Within DFT-PBEsol, trigonal ordered Ga0.5Al0.5N in P3m1 ((0001) biaxial strain, ε = +0.5%) is found to have a volume of 11.0 Å³/atom.
orthorhombic GaAlB2As4 in Pmm2 was studied in rev-vdW-DF2, where its energy of formation equals 0.46 eV/atom.
Within DFT-PBE, InGaO3 in R-3 (+1% biaxial strain in the (0001) plane) (remark: without LO-TO splitting) is found to have a top optical phonon of 598 cm-1.
Within PBE+D3, monoclinic Ag5CuSn2 in Pm (-3.6% uniaxial deformation along [001], cell otherwise fixed) is found to have a density of states within about 0.2 eV of the Fermi level of 0.255 states/eV per atom.
hexagonal NbW3S8 in P-6m2 (uniaxially strained by +2% along [0001]) was studied in PBE+D3(BJ), where its lattice constant a equals 3.186 Å, its lattice constant c equals 24.57 Å, its density equals 6.925 g/cm³, its mean distance to the nearest neighbour equals 2.422 Å, its shortest distance from W to its first shell of neighbours equals 2.415 Å and its longest distance from W to its first shell of neighbours equals 2.415 Å.
TiSn2S3Se3 in P3m1 (+1.6% biaxial strain in the (0001) plane) was studied in PBE+D3(BJ) (remark: doubtful: the gap is so narrow that the bands may be inverted), where its mean electron mass equals 0.80 m_e.
orthorhombic MnPdNi2 in Pmmm was studied in DFT-PBEsol, where its net moment equals 0.00 μB/atom.
monoclinic TiGe2O6 in C2 was studied in MS2 (remark: doubtful), where its hole mass (harmonic mean over directions) equals 3.889 m_e.